First-principles data

Sr₆NbO₈ (I4/mmm, tetragonal), Cl replacing O (6-fold site), 1 in every 16 substituted / HSE06 / density of states within about 0.4 eV of the Fermi level 0.296 states/eV per atom
V3C (Cmcm), (110) surface, 8.4 Å film / optPBE-vdW / work function 3.97 eV
Sc₄Ga₃Ge (Pmm2, orthorhombic), Li replacing Ga (site 1 of 3), 1 in every 12 substituted / HSEsol / density of states within about 0.4 eV of the Fermi level 0.589 states/eV per atom
IrCu3 (P63/mmc), (10-10) surface, 9.0 Å film / r²SCAN+D3(BJ) / density of states within about 0.2 eV of the Fermi level 0.893 states/eV per atom
(100) ordered In₀.₂Al₀.₈As₀.₆Sb₀.₄ surface (C2, monoclinic), 4.7 Å slab / PBEsol / surface energy 1.08 J/m²
VCo2Pt (R-3m), neutral Pt vacancy, 36-atom cell / PBEsol (remark: doubtful) / density of states within about 0.4 eV of the Fermi level 0.800 states/eV per atom / spin polarisation near the Fermi level -29.60 % / net spin moment of the cell 8.098 μB / largest spin moment on one atom 0.847 μB
HfTiSnS₆, neutral Ti-on-Hf antisite defect in a sheet, supercell of 36 atoms / PBEsol (remark: doubtful) / electron affinity 5.96 eV
Sc₄CSe₃ (I4/mmm, tetragonal) / PBEsol / energy of formation -1.38 eV per atom
TaNiAl6 (C2) / PBEsol / energy of formation -0.25 eV per atom
Hf2NbPd9 (P4/mmm), Ti substituting for Hf, 1 in 4 / OFR2 / density of states within about 0.4 eV of the Fermi level 0.667 states/eV per atom / spin polarisation near the Fermi level 31.95 % / net spin moment of the cell 2.151 μB / largest spin moment on one atom 0.678 μB
Co₃PtNi₃ (P6₃/m, hexagonal) / r²SCAN+rVV10 / volume 11.3 Å³ per atom
(110) ordered NbW₀.₅Mo₀.₅ surface (Fm-3m, cubic), 6.8 Å slab / r2SCAN / work function 4.67 eV
NiC₄N₂H₈O₄ (C2/m, monoclinic), two-dimensional crystal, 1-layer / rVV10 (remark: doubtful) / hole mass (harmonic mean over directions) 1.082 m_e
(10-11) WPd₄ surface (R-3m, rhombohedral), 9.5 Å slab / PET-MAD-S 1.6 (machine-learned potential) / surface energy 1.99 J/m²
(10-10) La₃Pt₂In₃ surface (P-62m, hexagonal), 20.2 Å slab / AM05 (remark: doubtful) / density of states within about 0.2 eV of the Fermi level 0.697 states/eV per atom
Rb₂Ba₃Cu₂Sb₂S₁₀ (P-1, triclinic), As replacing S (next to 1 Sb), 1 in every 20 substituted / vdW-DF2 (remark: doubtful: it includes the strain energy of another functional's geometry) / substitution energy 2.52 eV
C11b MoGe₂, In replacing Ge, 1 in every 18 substituted / HSE06 / density of states within about 0.4 eV of the Fermi level 0.207 states/eV per atom
BiSO3F (P21/m) / PBEsol / volume 17.4 Å³ per atom
Mn₆Ga₅ (P6₃/mmc, hexagonal), neutral missing Ga atom (next to 2 Ga and 6 Mn), supercell of 44 atoms / PBEsol (remark: doubtful) / net spin moment of the cell 46.69 μB
MgCuP (P63mc) / r²SCAN+rVV10 / volume 14.7 Å³ per atom
TbGa6 (P4/nbm), Si substituting for Ga (5-fold site), 1 in 24 / PBEsol / substitution energy 0.18 eV
β-Sr₂SiO₄ (P2₁/c, monoclinic), Mg replacing Si, 1 in every 4 substituted / r2SCAN / substitution energy 7.39 eV
Sn5C3Ge2 (P3m1), neutral Ge vacancy (site 1 of 2), 30-atom cell / r2SCAN / mean outward shift of the defect site's first shell of neighbours -0.364 Å / largest shift of a host atom 0.399 Å
Si2CN4 (Pc), Ni substituting for Si, 1 in 8 / PBEsol+U+SOC / net spin moment of the cell 3.993 μB / largest spin moment on one atom 1.912 μB / largest orbital moment on one atom, in size 0.158 μB
CrAu₅ (Cmmm, orthorhombic), Co replacing Cr, 1 in every 4 substituted / PBEsol (remark: doubtful: it relaxed to a cell whose proportions differ from the given one's by over 8%) / density of states within about 0.4 eV of the Fermi level 0.513 states/eV per atom / spin polarisation near the Fermi level 27.27 % / net spin moment of the cell 2.52 μB / largest spin moment on one atom 3.646 μB
(010) CaO₂ surface (Pna2₁, orthorhombic), 7.2 Å slab / PBEsol / ionization potential 4.22 eV
ScRuC₂ (P4/nmm, tetragonal) / r²SCAN+rVV10 / density of states within about 0.4 eV of the Fermi level 0.474 states/eV per atom
YbF3, (010) film, about 10 Å thick / PBEsol (remark: 4f levels left out) / ionization potential 9.25 eV
Ru₂Pt₅AgAl₇ (Cm, monoclinic), neutral missing Ru atom (site 1 of 2), supercell of 45 atoms / r²SCAN+SOC / density of states within about 0.4 eV of the Fermi level 0.520 states/eV per atom
Ir₂Cu₃Al₅ (C2/m, monoclinic) / r2SCAN / computed band gap 0.00 eV
(100) LiCl₂ surface (P-1, triclinic), 17.5 Å slab / r2SCAN / surface energy 0.15 J/m²
Ti4SnSiN2 (P-6m2), Cl substituting for N, 1 in 8 / HISS / density of states within about 0.4 eV of the Fermi level 0.473 states/eV per atom